Simulation summary

Task: estimate the r2SCAN result for VFe9Co2Si4 (Cmmm, #65).
Answer: ΔE_f -0.28 eV atom⁻¹

Q: What does AMSET (on r2SCAN's bands) give for KNaZnIn2O5 (P3m1, #156) (wavelength: 248, thickness: 2000, diameter: 50, bias: 3, gap: HSE06, bands: semilocal)?
A: The electron mobility (μ_e) in the PD is 139.4 cm²/(V s) and the hole drift mobility in the photodiode is 7.2 cm²/(V s).

Q: What does r2SCAN+rVV10 give for Ag3AuGa4Te8 (P1, #1)?
A: The magnetic moment is 0.00 μ_B/atom.

Task: estimate the r2SCAN result for K2SnSi3O9·H2O (P212121, #19).
Answer: volume per atom 13.2 A^3/atom